Task: estimate the PBEsol+DMFT result for a freestanding sheet of VTeSe$_4$ (P$\bar{1}$, triclinic) (layer number N = 1).
Answer: largest lasting moment of a d shell in the paramagnet 0.174 μB, largest instantaneous moment of a d shell 1.796 μB and mass enhancement of the quasiparticles 1.096

Task: estimate the PBEsol+DMFT result for TiFeSi (Pnma).
Answer: largest lasting moment of a d shell in the paramagnet 0.107 μB, largest instantaneous moment of a d shell 1.680 μB and mass enhancement of the quasiparticles 1.253

Q: What does PBEsol+DMFT give for RuCaO$_4$ (I4$_1$/amd, tetragonal)?
A: The largest lasting moment of a d shell in the paramagnet is 1.237 μB and the largest instantaneous moment of a d shell is 1.930 μB.

Task: estimate the PBEsol+DMFT result for TiNbSe (P4/nmm).
Answer: largest lasting moment of a d shell in the paramagnet 0.080 μB, largest instantaneous moment of a d shell 1.736 μB and mass enhancement of the quasiparticles 1.142

Q: What does PBEsol+DMFT give for AlFe$_2$Mn (Fm$\bar{3}$m, cubic) (remark: not the ground state)?
A: The largest lasting moment of a d shell in the paramagnet is 2.810 μB and the largest instantaneous moment of a d shell is 3.152 μB.

Task: estimate the PBEsol+DMFT result for the neutral oxygen vacancy (next to 2 Mn and 1 Ti) in MnTiO$_4$ (P2$_1$/c, monoclinic) (supercell size: 36 atoms).
Answer: largest lasting moment of a d shell in the paramagnet 3.792 μB and largest instantaneous moment of a d shell 3.898 μB

Q: What does PBEsol+DMFT give for the (10-10) surface of Sc3FeGa3Sn2 (P-62m) (6.0 Å film)?
A: The largest lasting moment of a d shell in the paramagnet is 0.330 μB, the largest instantaneous moment of a d shell is 1.747 μB and the mass enhancement of the quasiparticles is 1.089.

Task: estimate the PBEsol+DMFT result for GaCu$_2$Mn (P4/mmm, tetragonal).
Answer: largest lasting moment of a d shell in the paramagnet 3.040 μB and largest instantaneous moment of a d shell 3.287 μB